## clean Si(100)-p(2×2) with buckled dimers, one impact of a neutral 50 eV Ar atom, incident along the normal, on a line that passes 1.79 Å from Si at the top and 0.84 Å from Si 1.4 Å below the top, slab at 0 K
r2SCAN+rVV10 on r2SCAN geometries results
remark: not checked against measurements; one trajectory, not a mean
net energy change of the relaxed slab plus any departed species at rest, relative to the pristine slab and the free projectile: 10.13 eV